scandium monogermanide (ScGe) (Cmcm, no. 63), r2SCAN-relaxed structure, c < a < b by r2SCAN with spin–orbit coupling → ballistic conductance per unit area across the (001) plane 0.777 ×10¹⁵ S/m², ballistic conductance per unit area across the (100) plane 0.231 ×10¹⁵ S/m², ballistic conductance per unit area across the (010) plane 0.316 ×10¹⁵ S/m², ballistic conductance per unit area across the (110) plane 0.253 ×10¹⁵ S/m², ballistic conductance per unit area across the (101) plane 0.579 ×10¹⁵ S/m², ballistic conductance per unit area across the (011) plane 0.731 ×10¹⁵ S/m²
LaPd3S4 (Pm-3n), r2SCAN structure by HSE06 → ballistic conductance per unit area across the (001) plane 0.226 ×10¹⁵ S/m², ballistic conductance per unit area across the (110) plane 0.253 ×10¹⁵ S/m², ballistic conductance per unit area across the (111) plane 0.268 ×10¹⁵ S/m²
NbRh$_{3}$ (Pm$\bar{3}$m, no. 221) by PBEsol (remark: not checked against measurements) → ballistic conductance per unit area across the (001) plane 0.832 ×10¹⁵ S/m², ballistic conductance per unit area across the (110) plane 0.802 ×10¹⁵ S/m², ballistic conductance per unit area across the (111) plane 0.810 ×10¹⁵ S/m², mean ballistic G/A, averaged over all planes 0.816 ×10¹⁵ S/m²
half-Heusler MgPtSb by r2SCAN (remark: not checked against measurements) → ballistic conductance per unit area across the (001) plane 0.654 ×10¹⁵ S/m², ballistic conductance per unit area across the (110) plane 0.637 ×10¹⁵ S/m², ballistic conductance per unit area across the (111) plane 0.667 ×10¹⁵ S/m², mean ballistic G/A, averaged over all planes 0.653 ×10¹⁵ S/m²
LuZn$_{3}$ (Pnma, no. 62), r²SCAN geometry, b < a < c setting by r2SCAN with spin–orbit coupling → ballistic conductance per unit area across the (111) plane 0.503 ×10¹⁵ S/m²
La$_{3}$Te$_{4}$ (I$\bar{4}$3d, no. 220), r²SCAN geometry by r2SCAN (remark: without dispersion, so weakly bound layers or chains may lie too far apart) → ballistic conductance per unit area across the (001) plane 0.247 ×10¹⁵ S/m², ballistic conductance per unit area across the (110) plane 0.251 ×10¹⁵ S/m², ballistic conductance per unit area across the (111) plane 0.263 ×10¹⁵ S/m²
L12 TiRh$_{3}$, r²SCAN geometry by HSE06 → ballistic conductance per unit area across the (001) plane 0.935 ×10¹⁵ S/m², ballistic conductance per unit area across the (110) plane 0.943 ×10¹⁵ S/m², ballistic conductance per unit area across the (111) plane 0.980 ×10¹⁵ S/m²
CaNi2Si2 (I4/mmm) by HSE06 (remark: not checked against measurements; this method has a lower state, which isn't used) → ballistic conductance per unit area across the (001) plane 0.677 ×10¹⁵ S/m², ballistic conductance per unit area across the (100) plane 0.831 ×10¹⁵ S/m², ballistic conductance per unit area across the (110) plane 0.794 ×10¹⁵ S/m², ballistic conductance per unit area across the (101) plane 0.832 ×10¹⁵ S/m², ballistic conductance per unit area across the (111) plane 0.806 ×10¹⁵ S/m², mean ballistic G/A, averaged over all planes 0.800 ×10¹⁵ S/m²